Calculated properties

hybrid DFT (HSE06) gives an O vacancy in a stack of monoclinic HfO2(010) between TiN(001) electrodes with 7.5 more O per nm² (4.5 Å from the electrode's outer plane at interface 2, in the monoclinic HfO2, at a site bonded to 4 Hf, 9.4×10¹³ per cm²) (remark: one site in one model; includes a wider rearrangement of the stack; only its sign was checked against measurements) an electron barrier shift (positive for an increase in effective work function) of -0.58 eV.